Computed values

rhombohedral BiFeO3 in R3c, Hf substituting for Fe, 1 in 6 by HSE → total spin moment per cell 4 Bohr magnetons, maximum local spin moment 4.102 Bohr magnetons
lead cadmium telluride (Pb4CdTe5) in C2/m, (1 0 0) surface, d_slab = 3.9 Å by HSE → calculated minimum direct band gap 0.432 eV
BaSi4O9 in P-6c2, B substituting for Si (6-fold site), 1 in 8 by SevenNet-0+D3(BJ) (machine-learned potential) → substitution energy E_sub 4.7 eV
La-Pt-In compound La2Pt2In in P4/mbm, Ga substituting for In, 1 of 6 replaced by GGA-PBEsol → DOS within ~0.4 eV of EF 0.620 states/eV per atom
Sc-Pt-Sn compound Sc3Pt2Sn3 in P31m, neutral Sc vacancy, supercell size: 24 atoms, reference: pure elements by GGA-PBEsol → E_form 2.6 eV
Ta-Ru-Fe compound Ta2RuFe3 in P63/mmc, (10-10) surface, d_slab = 12.4 Å by LDA → net magnetic moment μ 0.6 Bohr magnetons per atom
Ba4PI5 in C2/m, (1 0 0) surface, d_slab = 10.1 Å by r²SCAN+rVV10 → EA 2.7 eV
magnesium bismuth oxide (MgBi4O8) in P1, Sn substituting for Bi (site 3 of 4), 1 of 8 replaced by r²SCAN → substitution energy E_sub -1.8 eV
Zr-Cr-Al compound ZrCr2Al4 in I4/mmm, neutral Zr vacancy, supercell size: 28 atoms by MS1 (remark: doubtful: the cells may differ in a second way, such as a distortion that only some of them made, so their differences needn't come from the stated change) → DOS within ~0.4 eV of EF 0.639 states/eV per atom
ordered Hf0.5Zr1.5Pd in P4mm, (1 1 0) surface, d_slab = 9.3 Å by MS-PBEl → work function 3.6 eV
Cr-Rh-Sn compound CrRh2Sn in I4/mmm, neutral Sn vacancy, supercell size: 32 atoms, reference: pure elements by r²SCAN → E_form 3.9 eV
In5GaAs2Sb4 in P1, neutral antisite Ga on the Sb sublattice (site 4 of 4), supercell size: 36 atoms by SOGGA11 → calculated highest occupied to lowest unoccupied eigenvalue gap 0.000 eV
Hf3S5Te in P31m, sheet, 1L by HSE06+D3 → valence band maximum below the vacuum level 6.4 eV
YPd2Zn4 in P42/mnm, (100) surface, 7.3 Å film by HISS (remark: doubtful: it includes the strain energy of another functional's geometry) → surface energy per unit area 1.5 J/m2
Mn2Ni9Sb in P4/mmm, neutral Sb-on-Mn antisite, 48-atom cell by r²SCAN → DOS within ~0.4 eV of EF 0.597 states/eV per atom, spin polarization near the Fermi level -25.78 %, total spin moment per cell 41.59 Bohr magnetons, maximum local spin moment 3.629 Bohr magnetons
PtNi5Se8 in I-4m2 by GGA-PBEsol → DOS within ~0.4 eV of EF 0.572 states/eV per atom
scandium titanium tin nitride (Sc2TiSnN) in P4/mmm by HSE12 → DOS within ~0.4 eV of EF 0.599 states/eV per atom
sodium manganese zirconium selenide (Na2MnZrSe4) in P2/m, neutral interstitial Zr, supercell size: 32 atoms by HSE (remark: not the ground state; doubtful: differences from other cells or methods may come from unequal k-meshes, smearings or other settings) → calculated largest Eg near the Fermi energy 0.220 eV, calculated highest occupied to lowest unoccupied eigenvalue gap 0.220 eV, total spin moment per cell 18 Bohr magnetons, maximum local spin moment 4.504 Bohr magnetons
Zr3GeO in Cmcm, (1 1 0) surface, d_slab = 13.4 Å by HSE → DOS within ~0.2 eV of EF 0.465 states/eV per atom
Sr-Ni compound Sr2Ni3 in P-3m1, (10-10) surface, d_slab = 14.0 Å by r²SCAN → DOS within ~0.2 eV of EF 1.022 states/eV per atom
Ga5PAs3Sb in R3m, (11-20) surface, d_slab = 8.1 Å by HSE → calculated minimum direct band gap 1.932 eV
In6Ga2TeSe7, Hg substituting for In (site 3 of 6) in a sheet, 1 of 12 replaced by r²SCAN+D3(BJ) → valence band maximum below the vacuum level 5.9 eV
YRh3P in I4mm, Pt substituting for Rh (12-fold site), 1 in 15 by HSE → DOS within ~0.4 eV of EF 0.345 states/eV per atom
ordered In0.25Ga0.75S in R3m, neutral In vacancy, supercell size: 32 atoms by r²SCAN+D3(BJ) (remark: doubtful: the moment doesn't fit the electron count, so bands are partly filled on this k-mesh) → calculated largest Eg near the Fermi energy 0.347 eV, calculated highest occupied to lowest unoccupied eigenvalue gap 0.000 eV